First-principles data

vertical MoO3/HfSSe heterostructure of monolayers by HSE06 with r2SCAN's spin-orbit shift (remark: unreliable, as it has next to no gap) => computed Eg(bottom layer) 1.41 eV, computed Eg(top layer) 3.04 eV
SrCN2(01-12)/tetragonal GeO2(110) junction, coincidence cell 2 by r2SCAN+rVV10 with HSE06 band edges => valence band offset of the film with respect to the substrate 1.71 eV, conduction band offset of the film with respect to the substrate 2.37 eV